First-principles data

Zr2TiSe3Te3 [Cm, monoclinic] / r2SCAN+rVV10 / average distance from Zr to its 8 nearest neighbors: 3.009 Å
ZrTaPtGe2 [Cm, monoclinic] / r2SCAN / average distance from Zr to its 8 nearest neighbors: 2.871 Å / average distance from Ta to its 8 nearest neighbors: 2.872 Å